Simulation summary

We ran DFT-r2SCAN on the (11-20) surface of BaRhTeO6 (P312) (7.8 Å thick layer) and found that its surface formation energy is 1.06 J m-2.
We ran r²SCAN+D3(BJ) on the (10-10) surface of VAl5 (P6322) (4.2 Å thick layer) and found that its surface formation energy is 1.88 J m-2.
When the (11-20) surface of Zr4SnC2Se (P-6m2) (6.8 Å film) is calculated with HSE03 (remark: doubtful: it includes the strain energy of another functional's geometry), the surface formation energy is 2.07 J m-2.
We ran MACE-MPA-0 (machine-learned potential) on the (11-20) surface of PdNiCuIn2 (P3m1) (4.3 Å thick layer) and found that its surface formation energy is 0.83 J m-2.
When the (100) surface of TiNi4Cu3 (I4/mmm) (9.1 Å film) is calculated with MS1 (remark: doubtful: it includes the strain energy of another functional's geometry), the surface formation energy is 2.16 J m-2.
When the (11-20) surface of MgBe2P2 (P-3m1) (12.7 Å thick layer) is calculated with PBEsol+D3(BJ) (remark: doubtful: it includes the strain energy of another functional's geometry), the surface formation energy is 1.41 J m-2.
We ran DFT-r2SCAN on the (101) surface of Ti3Nb2Ru5 (P4/mmm) (12.0 Å thick layer) and found that its surface formation energy is 2.76 J m-2.
When the (11-20) surface of Cr2AlC (R-3m) (4.2 Å thick layer) is calculated with DFT-r2SCAN, the surface formation energy is 2.19 J m-2.
When the (100) surface of Cu5Sn (Cmmm) (7.6 Å thick layer) is calculated with PET-OMat-S (machine-learned potential), the surface formation energy is 1.20 J m-2.
We ran DFT-r2SCAN on the (001) surface of FeCu8 (I4/mmm) (3.5 Å thick layer) (remark: not the ground state) and found that its surface formation energy is 1.75 J m-2.
When the (010) surface of PtSTe (P21/m) (13.6 Å thick layer) is calculated with HSE12+SOC (remark: doubtful: it includes the strain energy of another functional's geometry), the surface formation energy is 0.97 J m-2.
We ran DFT (LDA) on the (100) surface of Np2Rh2In (P4/mbm) (11.2 Å thick layer) (remark: doubtful: it includes the strain energy of another functional's geometry) and found that its surface formation energy is 1.79 J m-2.
When the (010) surface of LiPoO2Br (P21/m) (8.2 Å thick layer) is calculated with HSEsol (remark: doubtful: it includes the strain energy of another functional's geometry), the surface formation energy is 0.40 J m-2.
When the (100) surface of PtAg2 (P2/m) (13.8 Å thick layer) is calculated with r²SCAN+SOC (remark: doubtful: it includes the strain energy of another functional's geometry), the surface formation energy is 1.09 J m-2.
When the (110) surface of ordered Zr0.8Ti0.2In (P4/mmm) (6.5 Å thick layer) is calculated with DFT-r2SCAN, the surface formation energy is 1.35 J m-2.
We ran DFT-r2SCAN on the (100) surface of SrCa2Zn2 (I4/mmm) (4.9 Å thick layer) and found that its surface formation energy is 0.43 J m-2.
When the (11-20) surface of ZnSe (R3m) (6.0 Å film) is calculated with DFT-PBEsol, the surface formation energy is 0.42 J m-2. In experiments on ZnSe (F-43m), the surface energy is 0.6 J/m² ((110) face, fracture energy, fracture experiments).
When the (001) surface of AuZn (P213) (10.0 Å thick layer) is calculated with DFT-r2SCAN, the surface formation energy is 0.87 J m-2.
We ran DFT-HSE06 on the (100) surface of Pt2Sn (I4/mmm) (3.9 Å thick layer) (remark: doubtful: it includes the strain energy of another functional's geometry) and found that its surface formation energy is 1.40 J m-2.
We ran mBEEF on the (001) surface of TiCoAl (Cmcm) (8.0 Å film) (remark: doubtful: it includes the strain energy of another functional's geometry) and found that its surface formation energy is 2.14 J m-2.
We ran PET-OMat-S (machine-learned potential) on the (110) surface of VCr (Imma) (3.5 Å thick layer) and found that its surface formation energy is 2.96 J m-2.
We ran PET-MAD-S 1.6 (machine-learned potential) on the (110) surface of Ca3Pd2Au (P4/mmm) (7.4 Å film) and found that its surface formation energy is 0.80 J m-2.
When the (010) surface of Ag4SiSe4 (Cm) (17.6 Å thick layer) is calculated with MS-PBEl (remark: doubtful: it includes the strain energy of another functional's geometry), the surface formation energy is 0.07 J m-2.
When the (10-10) surface of Y2MnGa3 (P63/mmc) (4.8 Å thick layer) is calculated with r²SCAN+rVV10 (remark: doubtful: it includes the strain energy of another functional's geometry), the surface formation energy is 1.26 J m-2.
When the (010) surface of Ca2CuGe2 (C2/m) (8.6 Å film) is calculated with SOGGA (remark: doubtful: it includes the strain energy of another functional's geometry), the surface formation energy is 1.18 J m-2.
When the (110) surface of Al2SiSe (I-42d) (8.0 Å film) is calculated with DFT-r2SCAN, the surface formation energy is 0.79 J m-2.
We ran vdW-DF3-opt1 on the (100) surface of BaSrW2O8 (I-4m2) (11.8 Å film) (remark: doubtful: it includes the strain energy of another functional's geometry) and found that its surface formation energy is 0.39 J m-2.
When the (11-20) surface of InAl2NAs2 (P3m1) (3.9 Å thick layer) is calculated with DFT-r2SCAN, the surface formation energy is 0.58 J m-2.
When the (11-20) surface of LuPtP (P-6m2) (8.1 Å thick layer) is calculated with r²SCAN+SOC, the surface formation energy is 1.56 J m-2.
When the (100) surface of NaHgPS4 (I-4) (15.9 Å thick layer) is calculated with DFT-HSE06 (remark: doubtful: it includes the strain energy of another functional's geometry), the surface formation energy is 0.08 J m-2.
When the (110) surface of Sc4PtIn3 (P4/mmm) (9.1 Å thick layer) is calculated with DFT-PBEsol, the surface formation energy is 1.12 J m-2.
We ran PET-OMat-S (machine-learned potential) on the (10-10) surface of MnAl5 (P-62m) (4.0 Å film) and found that its surface formation energy is 1.18 J m-2.